Calculated properties

- amorphous InGaZnO4 cooled from the melt at 3 K/ps, O atom (bonded to 1 Ga and 3 Zn; 2.93 Å from the defect) at an O vacancy (charge 0; the missing O was bonded to 2 Ga and 2 Zn; nearest metals Ga at 1.5 Å, Zn at 1.8 Å, Zn at 1.9 Å, Ga at 2.4 Å and Zn at 3.5 Å): r²SCAN (remark: not checked against measurements; a learned potential made the glass; with the core hole its sign may differ) initial-state O 1s core-level binding energy shift relative to the O average in the defect-free film 0.20 eV, initial-state chemical shift of the O 1s XPS binding energy from the same atom's defect-free value -0.15 eV